| Compound | Symmetry | System | Functional | Remark | Total magnetization of the cell [μ_B] |
|---|---|---|---|---|---|
| magnesium orthotitanate (Mg2TiO4) | Pbam | Nb substituting for Ti, 1 of 4 replaced | r2SCAN meta-GGA | doubtful | 1 |